Computed values

We ran r²SCAN on InBiS2 [P2/c] and found that its N(E) within ~0.2 eV of EF is 0.150 states/eV per atom.
When Cd5ZnSTe5 [Pmm2] is calculated with GGA-PBEsol, the volume per atom is 31.1 Å³/atom.
We ran HSE06 on Zr6CuP2 [P-62m] and found that its compression modulus is 136 GPa.
We ran PBEsol+D3 on BaGeAs2O8 [C2/m] and found that its calculated energy gap is 3.08 eV.